Simulation summary

Co2HfGa (space group P4/mmm) by DFT (PBEsol) → volume per atom 13.2 A^3/atom
intermetallic V2Pd8NiRu (space group C2/m) by HSE06 hybrid DFT → volume per atom 13.9 A^3/atom